At the level of a mean-field microkinetic model on rev-vdW-DF2 (worse than guessing on published processes), thermal ALD of CuAl2 on Al/Cu-terminated θ-CuAl2(101) from Cu(dmap)2, then AlCl3, then H2 (doses: 10 Pa for 2 s then 100 Pa for 10 s then 100 Pa for 10 s, with 5 s purges, dmap: 1-dimethylamino-2-propoxide) (remark: this model missed its lab check; the precursor already loosens a ligand as it lands; the model has no sink for the precursor's carbon, so any that stays limits growth; saturation is unsure, as dense layers rebuild the surface; no growth of CuAl2, with solid C favoured; that may be false, as this functional puts deposition too far uphill; not yet steady) shows a net growth per cycle (GPC) of Al at 100 °C of -0.021 atoms/nm² and a net growth per cycle (GPC) of Cu at 100 °C of -0.047 atoms/nm². According to a mean-field microkinetic model on RPBE//rev-vdW-DF2 (worse than guessing on published processes), thermal ALD of CuAl on Al/Cu-terminated η2-CuAl(001) (axes b < c < a) from Cu(P(CH3)3)Cp, then Al(CH3CH(CH2)CH3)3 (doses: 10 Pa for 2 s then 100 Pa for 10 s, with 5 s purges) (remark: this model missed its lab check; the precursor already loosens a ligand as it lands; the model has no sink for the precursor's carbon, so any that stays limits growth; no growth of CuAl, with solid C favoured; that may be false, as this functional puts deposition too far uphill) has a net growth per cycle (GPC) of Al at 300 °C of 0.00 atoms/nm², a net growth per cycle (GPC) of Cu at 300 °C of 0.00 atoms/nm², a net growth per cycle (GPC) of Al at 400 °C of 0.00 atoms/nm² and a net growth per cycle (GPC) of Cu at 400 °C of 0.00 atoms/nm².